First-principles data

- rock-salt PbSe in Fm-3m, Mo on Pb's site, with the pure elements as reservoirs: rev-vdW-DF2 with HSE06 band edges (remark: not checked against measurements) formation energy with Fermi level in mid gap 1.91 eV, most stable charge with Fermi level in mid gap 1 e
- rhombohedral LaAlO₃ in R-3c, rhombohedral, Gd_Al, μi = μi(pure element) for every species: HSE06 (remark: the guest's 4f shell is frozen; not checked against measurements) formation energy with Fermi level in mid gap 2.81 eV, most stable charge with Fermi level in mid gap 0.00 e, formation energy with Fermi level at valence band top (charge +1) 2.40 eV, formation energy with Fermi level at valence band top (charge 0) 2.81 eV
- Al8SbAs7 in F-43m, interstitial W, an ordered alloy, with the pure elements as reservoirs: r2SCAN with HSE06 band edges (remark: a lower state may be missing; not checked against measurements) formation energy with Fermi level in mid gap 3.97 eV, most stable charge with Fermi level in mid gap 1 e
- ordered Ga₀.₅Al₀.₅Sb in P-4m2, tetragonal, Re_Al, ordered alloy, elemental reference states for all atomic chemical potentials: HSE06 (remark: a hybrid suits this metal reservoir poorly; not checked against measurements) formation energy with Fermi level in mid gap 3.65 eV, most stable charge with Fermi level in mid gap 0.00 e, formation energy with Fermi level at valence band top (charge +1) 3.53 eV, formation energy with Fermi level at valence band top (charge 0) 3.65 eV
- ordered Mg₀.₁₂₅Zn₀.₈₇₅Se in F-43m, cubic, Ru_Zn, at the 4b lattice site of an ordered alloy, with 4 selenium neighbours averaging 2.47 Å from the site, atoms exchanged with the pure elemental phases: r2SCAN with HSE06 band edges (remark: not checked against measurements) formation energy with Fermi level in mid gap 3.31 eV, most stable charge with Fermi level in mid gap 0.00 e
- ordered In₀.₂₅Al₀.₇₅P in P-43m, cubic, C_Al, ordered alloy, elemental reference states for all atomic chemical potentials: HSE06 (remark: not checked against measurements) formation energy with Fermi level in mid gap 5.38 eV, most stable charge with Fermi level in mid gap 1 e, formation energy with Fermi level at valence band top (charge +1) 4.17 eV, formation energy with Fermi level at valence band top (charge 0) 5.77 eV, formation energy with Fermi level at valence band top (charge -1) 7.54 eV
- ordered ZnSe₀.₂₅S₀.₇₅ in P-43m, cubic, Asᵢ, ordered alloy, elemental reference states for all atomic chemical potentials: HSE06 (remark: a lower state may be missing; not checked against measurements) formation energy with Fermi level in mid gap 3.92 eV, most stable charge with Fermi level in mid gap 0.00 e, formation energy with Fermi level at valence band top (charge +1) 2.49 eV, formation energy with Fermi level at valence band top (charge 0) 3.92 eV, formation energy with Fermi level at valence band top (charge -1) 6.03 eV
- tetragonal BaTiO3 in P4mm, Er on Ti's site, with the pure elements as reservoirs: rev-vdW-DF2 with HSE06 band edges (remark: the perfect host is probably unstable at 0 K; the guest's 4f shell is frozen; not checked against measurements) formation energy with Fermi level in mid gap 1.10 eV, most stable charge with Fermi level in mid gap -1 e
- ordered Mg₀.₅Zn₀.₅Se in P-4m2, tetragonal, C_Zn, ordered alloy, elemental reference states for all atomic chemical potentials: HSE06 (remark: not checked against measurements) formation energy with Fermi level in mid gap 6.84 eV, most stable charge with Fermi level in mid gap 1 e, formation energy with Fermi level at valence band top (charge +2) 4.22 eV, formation energy with Fermi level at valence band top (charge +1) 5.37 eV, formation energy with Fermi level at valence band top (charge 0) 7.13 eV, formation energy with Fermi level at valence band top (charge -1) 9.25 eV